r²SCAN predicts that H interstitial near the m-HfO2(001)/a-SiO2 interface (amorphous SiO2 layer, 0.9 Å away from interface 1, bonded to 1 oxygen when the charge is +1 and to 1 silicon when it is -1) (remark: one site in one model; shallow levels aren't counted) has a stable charge state with the Fermi level at the VBM of monoclinic HfO2 of 1 e and a thermodynamically stable charge q with EF at EC of monoclinic HfO2 of -1 e.
PBEsol gives a rutile TiO2 supercell (8 formula units) with 2 P substituting for Ti and 2 N for O (space group C2, lowest-energy configuration sampled, fully relaxed at zero pressure, a ≤ b in the parent rutile frame) (remark: not checked against measurements; the rutile cell is partly reconstructed) an a-axis lattice constant of 4.701 Å, a unit-cell dimension b of 4.701 Å, a lattice parameter c of 2.989 Å, a formula-unit volume of 32.68 Å^3 and a maximum deviation of the cell angles from 90° of 6.8 degrees.
LDA predicts that polar orthorhombic (Pca21) Hf0.5Zr0.5O2 with Al on 6.25% of the cation sites, Si on 3.12% of the cation sites and compensating vacancies on 1.56% of the O sites (stress-free, one quasi-random Zr15Hf14Al2SiO63 cell, uniform polarization reversal with oxygen crossing the cation planes, through Pbcm) (remark: the same calculation in r2SCAN+rVV10 missed its lab check; the polar phase is strongly distorted; real films switch at far lower fields) has an intrinsic coercive field from the maximum slope of the switching path, forward of 16.4 MV/cm and a homogeneous-switching coercive field from the path's steepest slope, backward of 32.1 MV/cm.
rev-vdW-DF2 gives Sb single atom on defective free-standing 1H-TaS2 monolayer with one missing Ta atom (remark: the same calculation in r2SCAN+rVV10 missed its lab check) a binding energy at the global-minimum site with respect to the free atom, positive if bound of 4.53 eV, a transition-state energy relative to the isolated atom, for passage through the sheet of -3.30 eV, a most favorable site energy measured from bulk antimony of -1.61 eV, an energy change on moving one Sb atom from the bulk to the transition state for crossing the sheet of -0.38 eV, an energy relative to an adatom on the pristine sheet at its deepest site of -2.07 eV and an energy at the through-sheet saddle point with respect to an adatom on the defect-free sheet of -0.84 eV.
a collision-limit estimate on ωB97M-V//PBE0-D3(BJ) predicts that the gas-phase reaction SnCl4(PMe3) → SnCl4 + PMe3 (remark: not checked against measurements) has a maximum possible log10 k∞ at 200 °C, k∞ in s⁻¹ of 9.3, a maximum possible log10 k∞ at 300 °C, k∞ in s⁻¹ of 10.8 and a maximum possible log10 k∞ at 400 °C, k∞ in s⁻¹ of 11.9.
RPBE//rev-vdW-DF2 gives MoP [P-6m2] (remark: not checked against measurements) an E_f (from solid Mo and black phosphorus) of -0.66 eV atom⁻¹.
PBEsol on HSE06 geometries predicts that a chromium-on-gallium substitution (Cr_Ga) in monoclinic gallium sesquioxide (charge 0, spin 3/2, on the Ga site with 6 O at a mean 2.00 Å, about Cs symmetry, nucleus: Ga with 4 O at 1.83 to 1.87 Å, 3.41 Å from the atom with the most spin, mean of 2 alike) has a ⁶⁹Ga nuclear quadrupole coupling eQV_zz/h of 15.0 MHz and a ∫(ρ↑ − ρ↓) dV over the atom's Voronoi cell of 0.002 electrons.
ωB97X-D3(BJ) gives gaseous W(SiH3O)2Cl2 a magnitude of the dipole moment of 2.06 D.